| Formula | Symmetry | Theory | net magnetization [Bohr magnetons per atom] |
|---|---|---|---|
| Na2U2PuSe6 | C2/m | r²SCAN+rVV10 | 0.91 |
| C₉H₁₁Cu₂N₁₅ | No. 2 | r²SCAN+rVV10 | 0.00 |
| TiPdBi | I4/mmm | r²SCAN | 0.37 |
| Sr2Mn2O5 | Pbam | r²SCAN+U | 0.00 |
| AuMnTe₄ | No. 12 | r²SCAN+rVV10 | 0.61 |
| Ni3(PO4)2 | Cmce | r²SCAN+U | 0.15 |
| Cl₇K₂Np | No. 15 | r²SCAN+U | 0.20 |
| Gd2RuSi2 | C2/m | r²SCAN | 0.00 |
| CoF₆FeNi | No. 102 | r²SCAN+U | 0.00 |
| Cl₈Mn₂SbTl | No. 12 | r²SCAN+U+rVV10 | 0.00 |
| Ag₂LaY | No. 123 | r²SCAN | 0.03 |
| AmFrO₂ | No. 194 | r²SCAN | 1.50 |
| Cu₂GdLa₃O₈ | No. 99 | r²SCAN | 0.00 |
| C₃FeO₃Se | No. 2 | r²SCAN+rVV10 | 0.00 |
| K2YNpTe4 | P2/m | r²SCAN+rVV10 | 0.00 |
| BaBiO₆Pu | No. 163 | r²SCAN+U | 0.00 |